Simulation summary

## amorphous InGaZnO<sub>4</sub>, O atom (bonded to 1 In, 1 Ga and 1 Zn; 2.83 Å from the defect) at an O vacancy holding one H (charge +1; as H on metal; the missing O was bonded to 2 In, 1 Ga and 1 Zn; nearest metals Ga at 1.7 Å, In at 2.4 Å, Zn at 2.6 Å, In at 2.8 Å and Zn at 3.2 Å)
LAK on r2SCAN geometries results
remark: such values missed their lab check; a learned potential made the glass
quadrupole coupling C_Q of ¹⁷O: 4.68 MHz